DFT results

| crystal | space group | system | functional | remark | result |
|---|---|---|---|---|---|
| rhombohedral Cd4Ge4As7P | R3m, #160 | - | DFT-PBEsol | - | average volume per atom 25 Å3/atom |
| trigonal NaCsPH | P3m1, #156 | substitutional calcium on the sodium site (Ca_Na), substitution level 1/9 | TASK | - | net magnetic moment of the simulation cell (spin only) 1 Bohr magnetons |
| trigonal GaSiO3 | P-31m, #162 | - | SCAN+rVV10 | - | me* 0.39 m_e |
| monoclinic GaIn3Sb4 | Cm, #8 | substitutional sulfur on the antimony site (S_Sb) (site 6 of 8), substitution level 1/24 | DFT-PBEsol | doubtful | energy of substitution -0.5 eV |
| Sb2AsS2 | C2/m | In substituting for Sb (3-fold site), 1 in 12 | rVV10 | doubtful: the average over energy may be far from the value at the Fermi level itself, and can even change the other way | density of electronic states g(E) within roughly 0.4 eV on either side of the Fermi level 0.062 states/eV per atom |
| MnAu2Sn6 | Immm | (001) surface, 7.1 Å film | DFT-HSE06 | doubtful: it includes the strain energy of another functional's geometry | E_surf 0.5 J m-2 |
| HfZr3N2 | Cmmm | Nb substituting for Hf, 1 in 4 | optB88-vdW | - | density of electronic states g(E) within roughly 0.4 eV on either side of the Fermi level 0.501 states/eV per atom |
| Ag2SiTe3 | P21/c | (010) surface, 7.3 Å film | DFT-PBEsol | - | conduction band minimum below the vacuum level 4.6 eV |
| AlSrSiH | - | film, in (11-20) orientation,, thickness ≈ 8 Å, Cl substituted for the outermost H | HISS | - | conduction band minimum below the vacuum level 3.5 eV |
| monoclinic Ge3C4 | Cm, #8 | - | DFT-PBEsol | - | density of electronic states g(E) within roughly 0.4 eV on either side of the Fermi level 0.173 states/eV per atom |
| tetragonal Pt7HfCa2P3 | I-4m2, #119 | neutral vacant platinum site (Va_Pt) (site 1 of 4), 26-site supercell | DFT-PBEsol | - | density of electronic states g(E) within roughly 0.4 eV on either side of the Fermi level 0.329 states/eV per atom |
| monoclinic GaIn7P7Sb | Cm, #8 | - | DFT-HSE06 | - | calculated width of the largest electronic gap close to EF 0.524 eV; calculated gap between the highest occupied and lowest unoccupied levels 0.524 eV |